Simulation summary

InGaZnO4 (amorphous), O atom (neighbours Ga at 1.84 Å (which has 4 O), Zn at 1.89 Å (3 O), Zn at 2.03 Å (4 O); 3.07 Å from the defect) at interstitial H (charge 0; as H on metal; nearest metals Zn at 1.7 Å, Zn at 1.7 Å, Ga at 3.1 Å, Ga at 3.2 Å and Zn at 3.4 Å) by LAK on r2SCAN geometries (remark: a learned potential made the glass; the structure isn't a minimum in HSE06; this form is never the stable one in HSE06) → l = 0 component of the spin population in the atom's PAW augmentation sphere 0.002 electrons, p-orbital spin population in the atom's PAW sphere 0.082 electrons
dehydrated a-SiO2 surface carrying free OH groups (1.4 per nm²) alongside strained, exposed Si atoms, C atom (bonded to 3 C and Ru; one of 3 alike) of intact adsorbed (2,4-dimethylpentadienyl)(ethylcyclopentadienyl)ruthenium, θ = 0.69 nm⁻² by HSE06 ΔSCF on r2SCAN+rVV10 geometries (remark: not checked against measurements; one small patch, and a learned potential made the glass; the surface is metastable, as it has a lower form) → core-level C 1s binding-energy shift (relative to C bonded to 3 C and Ru in gaseous Ru(EtCp)(dmpd), 1.42, 1.43, 1.50 and 2.23 Å from its heavy neighbours) 1.86 eV